Al,W co-doped antipolar orthorhombic Pbca Hf0.5Zr0.5O2 with 6.25% Al and 3.12% W on the cation sites, zero external stress, random alloy modelled by one Zr15Hf14Al2WO64 SQS by r2SCAN+rVV10 (remark: not checked against measurements) => shortest edge of the pseudocubic cell 4.983 Å, middle edge of the pseudocubic cell 5.047 Å, longest edge of the pseudocubic cell 5.209 Å
polar orthorhombic (Pca21) Hf0.5Zr0.5O2 with Zn on 3.12% of the cation sites and compensating vacancies on 1.56% of the O sites, clamped to the polar phase's (001) plane at +2% biaxial strain, in its own lowest orientation, one quasi-random Zr16Hf15ZnO63 cell by r²SCAN (remark: not checked against measurements) => shortest edge of the pseudocubic cell 4.998 Å, middle edge of the pseudocubic cell 5.150 Å, longest edge of the pseudocubic cell 5.366 Å
non-polar orthorhombic (Pbcn) HfO2 with Ga on 9.38% of the cation sites and V on 9.38% of the cation sites, stress-free, one quasi-random Hf26Ga3V3O64 cell by r2SCAN+rVV10 (remark: not checked against measurements) => shortest edge of the pseudocubic cell 4.841 Å, middle edge of the pseudocubic cell 5.117 Å, longest edge of the pseudocubic cell 5.658 Å
Sn-doped antipolar orthorhombic Pbca Hf0.5Zr0.5O2 with 6.25% of the cation sites occupied by Sn, coherent with the (111) plane of the polar phase at 0% biaxial strain, in its own most stable orientation, one SQS supercell (Hf15Zr15Sn2O64) by r2SCAN+rVV10 (remark: not checked against measurements) => shortest edge of the pseudocubic cell 5.020 Å, middle edge of the pseudocubic cell 5.067 Å, longest edge of the pseudocubic cell 5.243 Å
HfO2 (Pbcn, SG 60) with lanthanum at 6.25% of cation sites, charge neutrality being kept by oxygen vacancies at 1.56% of oxygen sites, coherent with the (001) plane of the polar phase at -3% biaxial strain, in its own most stable orientation, one SQS supercell (Hf30La2O63) by GGA-PBEsol (remark: not checked against measurements) => shortest edge of the pseudocubic cell 4.892 Å, middle edge of the pseudocubic cell 5.101 Å, longest edge of the pseudocubic cell 5.769 Å
t-phase HfO2 (space group P42/nmc) with 3.12 cation% Mg and 6.25 cation% Nb, zero external stress, random alloy modelled by one Hf29Nb2MgO64 SQS by r²SCAN (remark: not checked against measurements; the tetragonal cell has distorted in this method) => shortest edge of the pseudocubic cell 5.056 Å, middle edge of the pseudocubic cell 5.080 Å, longest edge of the pseudocubic cell 5.222 Å
cation-anion co-doped m-Hf0.5Zr0.5O2 (P21/c), Al on 6.25% of cation sites, F on 3.12% of anion sites, zero external stress, random alloy modelled by one Hf15Zr15Al2O62F2 SQS by GGA-PBEsol (remark: not checked against measurements) => shortest edge of the pseudocubic cell 5.103 Å, middle edge of the pseudocubic cell 5.150 Å, longest edge of the pseudocubic cell 5.302 Å
anion-doped polar o-Hf0.5Zr0.5O2 with 3.12% of the anion sites occupied by N and 1.56% of the O sites vacant as charge compensation, coherent with the (111) plane of the polar phase at -2% biaxial strain, in its own most stable orientation, one SQS supercell (Hf16Zr16O61N2) by r2SCAN+rVV10 (remark: not checked against measurements) => shortest edge of the pseudocubic cell 5.020 Å, middle edge of the pseudocubic cell 5.046 Å, longest edge of the pseudocubic cell 5.207 Å
vacancy-compensated La-doped Pca2₁ ZrO2, La on 6.25% of cation sites and vacancies on 1.56% of O sites, coherent with the (001) plane of the polar phase at -3% biaxial strain, in its own most stable orientation, one SQS supercell (Zr30La2O63) by r2SCAN+rVV10 (remark: not checked against measurements) => shortest edge of the pseudocubic cell 4.934 Å, middle edge of the pseudocubic cell 5.141 Å, longest edge of the pseudocubic cell 5.360 Å
vacancy-compensated In-doped Pca2₁ ZrO2, In on 6.25% of cation sites and vacancies on 1.56% of O sites, coherent with the (001) plane of the polar phase at -2% biaxial strain, in its own most stable orientation, one SQS supercell (Zr30In2O63) by GGA-PBEsol (remark: not checked against measurements) => shortest edge of the pseudocubic cell 4.959 Å, middle edge of the pseudocubic cell 5.152 Å, longest edge of the pseudocubic cell 5.281 Å
vacancy-compensated Sc-doped Pca2₁ Hf0.5Zr0.5O2, Sc on 12.5% of cation sites and vacancies on 3.12% of O sites, coherent with the (001) plane of the polar phase at +2% biaxial strain, in its own most stable orientation, one SQS supercell (Hf14Zr14Sc4O62) by GGA-PBEsol (remark: not checked against measurements) => shortest edge of the pseudocubic cell 4.981 Å, middle edge of the pseudocubic cell 5.138 Å, longest edge of the pseudocubic cell 5.313 Å
Hf0.5Zr0.5O2:Ti (12.5 cat%) in the monoclinic P21/c phase, coherent with the (111) plane of the polar phase at -2% biaxial strain, in its own most stable orientation, one SQS supercell (Hf14Zr14Ti4O64) by DFT-LDA (remark: not checked against measurements; the monoclinic phase is strongly distorted) => shortest edge of the pseudocubic cell 4.969 Å, middle edge of the pseudocubic cell 5.072 Å, longest edge of the pseudocubic cell 5.272 Å